Computed values

Crystal; Symmetry; Method; Result
Zr4SnC2; No. 63; DFT-r2SCAN; "ε′(633 nm) 7.2; imaginary part of the relative permittivity at 633 nm 14"
C13H10BrN3O; No. 2; r2SCAN+rVV10; "shortest H–N distance 1.03 Å; shortest C–H distance 1.08 Å; shortest C–O distance 1.23 Å; shortest C–N distance 1.31 Å; shortest C–C bond length 1.38 Å; shortest C–Br distance 1.90 Å"
Ba2V5O8(PO4)4; No. 8; r2SCAN+U; E_f -2.6 eV/atom
olivine-type LiScGeO4; -; DFT-r2SCAN; "average QTAIM atomic volume of Li 3.2 Å^3; average QTAIM atomic volume of Sc 8.5 Å^3; average QTAIM atomic volume of Ge 7.7 Å^3; average QTAIM atomic volume of O 14.9 Å^3"
Heusler TbAu2In; -; DFT-r2SCAN; "shortest Au–In distance 3.01 Å; shortest Tb–Au distance 3.01 Å"
Hf4C2As; No. 63; DFT-r2SCAN; "N_5d(EF) of Hf in states/(eV·Hf atom) 0.38; N_2p(EF) of C in states/(eV·C atom) 0.055; N_4s(EF) of As in states/(eV·As atom) 0.006; N_4p(EF) of As in states/(eV·As atom) 0.033"
K2LiSbO4; No. 82; DFT-r2SCAN; "conduction-band effective mass parallel to the ab plane 0.58 m_e; electron effective mass along the c axis 0.50 m_e"
A-site-ordered perovskite TmCu3Fe4O12; No. 204; r2SCAN+U; largest sphere-integrated spin magnetic moment (4f moments omitted) 3.89 μB